compound & system & method & remark & result \\
\hline
chromium impurity at the (11-24)[1-100] symmetric tilt boundary in hexagonal close-packed ruthenium & Γ = 1/0.65 atoms/nm² & DFT (r2SCAN) & only its sign was checked against measurements; the host has moments that may be an artifact & change in Griffith work of interfacial separation per solute atom (Rice-Wang, negative if embrittling), solute at the energetically preferred site on either fracture surface -0.44 eV; ΔW$_{sep}$ (solute at its lowest-energy fracture-surface site) -0.11 J/m^2 \\
N on Si's site with added H near the SiO$_2$/Si(001) interface, model 2 & 0.8 Å from interface 1 on the amorphous SiO$_2$ side & hybrid DFT (HSE06) & one site in one model; its depth differs with its charge & net spin moment of the cell at charge 0 0.00 μB \\